In2Ti2O7 (space group C2/m, No. 12)
functional: the study of doping limits (r²SCAN, against HSE06's band edges)
n-type doping limit below the CBM: 0.29 eV
p-type doping limit above the VBM: 2.09 eV